First-principles data

At the PBEsol level, ZnLaSbS [R$\bar{3}$m] shows an E$_{form}$ of -1.13 eV per atom. At the r2SCAN level, intermetallic Sc$_4$Ru$_3$Pd [Cmmm] shows an E$_{form}$ of -0.74 eV per atom. At the HSE06 level, the lithium tin lead telluride Li$_2$Sn$_3$PbTe$_6$ [C2/m] (remark: doubtful: it includes the strain energy of another functional's geometry) shows an E$_{form}$ of -0.46 eV per atom. According to r2SCAN, intermetallic Sc$_8$Au$_6$CdIn [C2/m] has an E$_{form}$ of -0.77 eV per atom. At the HSE06 level, the scandium silver manganese selenide Sc$_3$Ag$_3$MnSe$_8$ [R$\bar{3}$m] (remark: doubtful: it includes the strain energy of another functional's geometry) shows an E$_{form}$ of -1.09 eV per atom. At the MS-PBEl level, intermetallic Au$_2$Cu$_3$NiBi$_2$ [Amm2] (remark: doubtful: it includes the strain energy of another functional's geometry) shows an E$_{form}$ of 0.11 eV per atom. According to MS-PBEl, Mg2Pt4B [Cmmm] (remark: doubtful: it includes the strain energy of another functional's geometry) has an E$_{form}$ of -0.61 eV per atom. According to PBEsol, the barium lutetium bismuth oxide Ba$_2$LuBiO$_6$ [C2/m] has an E$_{form}$ of -2.48 eV per atom. According to r2SCAN+D3(BJ), C$_2$H$_6$Cl$_2$STe [P2$_1$] has an E$_{form}$ of -0.33 eV per atom. At the LDA level, intermetallic WTa$_5$Al$_2$ [P$\bar{4}$m2] (remark: doubtful: it includes the strain energy of another functional's geometry) shows an E$_{form}$ of -0.09 eV per atom. According to PET-OMat-S (machine-learned potential), Zr5Pt4Au [P4/mmm] has an E$_{form}$ of -0.84 eV per atom. At the PBEsol level, ZrHfSi$_2$O$_8$ [Pm] shows an E$_{form}$ of -3.10 eV per atom. At the LDA level, the potassium manganese sulfide KMn$_2$S$_2$ [I4/mmm] (remark: doubtful: it includes the strain energy of another functional's geometry) shows an E$_{form}$ of -0.78 eV per atom. At the PET-MAD-S 1.6 (machine-learned potential) level, the hafnium aluminum carbide Hf$_2$Al$_2$C [R$\bar{3}$m] shows an E$_{form}$ of -0.53 eV per atom. At the SevenNet-0 (machine-learned potential) level, the sodium magnesium copper fluoride Na$_2$MgCuF$_6$ [R3] shows an E$_{form}$ of -2.56 eV per atom. According to rev-vdW-DF2, the tin lead oxide SnPb$_3$O$_6$ [R3] has an E$_{form}$ of -1.35 eV per atom. According to LDA, orthorhombic Pb4SSeTe2 [Imm2] (remark: doubtful: it includes the strain energy of another functional's geometry) has an E$_{form}$ of -0.46 eV per atom. According to PBEsol, intermetallic AuZn$_5$ [P$\bar{6}$2m] has an E$_{form}$ of -0.13 eV per atom. At the vdW-DF-cx level, intermetallic Ti$_2$Co$_2$In [P4/mbm] (remark: doubtful: it includes the strain energy of another functional's geometry) shows an E$_{form}$ of -0.35 eV per atom. At the PBEsol level, TiZr$_3$C$_2$Ge$_2$ [P3m1] shows an E$_{form}$ of -0.88 eV per atom. According to r2SCAN, Sc$_2$PAlO$_6$ [R3] has an E$_{form}$ of -3.04 eV per atom. At the HSE06+D3(BJ) level, C$_5$H$_5$NO$_3$ [P$\bar{1}$] (remark: doubtful: it includes the strain energy of another functional's geometry) shows an E$_{form}$ of -0.37 eV per atom. At the r2SCAN level, intermetallic Mg$_3$Y$_2$Co$_2$ [C2/m] shows an E$_{form}$ of -0.04 eV per atom. At the PBEsol+D3(BJ) level, Sr2CaCl6 [C2/m] (remark: doubtful: it includes the strain energy of another functional's geometry) shows an E$_{form}$ of -2.58 eV per atom.